amorphous Al2O3 with 7.2 OH per nm², reaction [C4H12NSi]* + Mo(MeCp)(CO)2(NO) → [C4H12NSi]Mo(MeCp)(CO)(NO)* + CO (Mo(MeCp)(CO)2(NO) = dicarbonyl(methylcyclopentadienyl)(nitrosyl)molybdenum) at a full inhibitor layer of bis(dimethylamino)dimethylsilane (bound by SiMe2(NMe2)2 + H* → SiC4H12N* + C2H7N; 1.8 per nm²), less one molecule per cell,, 1.11 nm² cell, gas at 10 Pa by transition-state theory on HSE06-D3(BJ)//r²SCAN+rVV10 (remark: not checked against measurements; an unconfirmed saddle; one patch of a glass that a learned potential made; the slab has a lower form; with estimated vibrations) => log k (base 10, k in s⁻¹) for the surface reaction from the adsorbed state at 250 °C -8.6
amorphous HfO2 with 6.7 OH per nm², reaction O-H* + HfCpCl3 → O-Hf(C5H5)Cl2* + HCl (HfCpCl3 = trichloro(cyclopentadienyl)hafnium) at a full inhibitor layer of bis(dimethylamino)dimethylsilane (bound by SiMe2(NMe2)2 + H* → SiC4H12N* + C2H7N; 1.7 per nm²), 1.19 nm² cell, gas at 10 Pa by transition-state theory on ωB97M-V//r²SCAN+rVV10 (remark: not checked against measurements; from a constrained structure, not a true saddle; one patch of a glass that a learned potential made; with estimated vibrations) => log k (base 10, k in s⁻¹) for the surface reaction from the adsorbed state at 250 °C 12.5, log10 of the probability of reaction per gas-surface collision at 250 °C -7.9
clean TiN(100) surface, reaction NMe3 → C3H8N* + H* (by C-H scission, with the H going to the surface's N; NMe3 = trimethylamine), 10 Pa gas pressure, 1.16 nm² cell by transition-state theory on rev-vdW-DF2//r²SCAN+rVV10 (remark: this method missed its lab check on sticking probabilities; with estimated vibrations) => log k (base 10, k in s⁻¹) for the surface reaction from the adsorbed state at 250 °C -0.1
amorphous SiO$_{2}$ surface with an OH density of 4.1 nm⁻², reaction [C4H12NSi]* + Ru(PhEt)(Et-chd) → [C4H12NSi]Ru(PhEt)* + Et-chd (Ru(PhEt)(Et-chd) = (1-ethyl-1,4-cyclohexadiene)(ethylbenzene)ruthenium) at a full inhibitor layer of bis(dimethylamino)dimethylsilane (bound by SiMe2(NMe2)2 + H* → SiC4H12N* + C2H7N; 2.1 per nm²), 10 Pa gas pressure, 1.45 nm² cell by transition-state theory on optB88-vdW//r²SCAN+rVV10 (remark: not checked against measurements; a spectator ligand has slipped on or left its metal; from a constrained structure, not a true saddle; one patch of a glass that a learned potential made; the slab has a lower form; the true top may be higher; with estimated vibrations) => log k (base 10, k in s⁻¹) for the surface reaction from the adsorbed state at 250 °C -21.4